According to PBEsol+D3, orthorhombic Cd1 Hg1 Se5 Zn3 in Imm2 (+3% (001) biaxial strain) has a harmonic mean of the directional hole effective masses of 0.150 m_0.
At the r2SCAN+rVV10 level, triclinic C10H2F4O2S in P-1 (remark: doubtful) shows a harmonic mean of the directional hole effective masses of 7.735 m_0.
At the HSE06+D3 level, triclinic C20H17N3O3 in P1 (at 4 GPa) (remark: doubtful) shows a harmonic mean of the directional hole effective masses of 2.754 m_0.
At the vdW-DF2 level, triclinic C20H16Br2 in P-1 (at 1.5 GPa) (remark: doubtful) shows a harmonic mean of the directional hole effective masses of 3.402 m_0.